First-principles data

The (001) surface of MnP-type IrSi (Pnma) (9.4 Å film) was studied in DFT-PBEsol, where its specific surface energy equals 2.5 J/m2.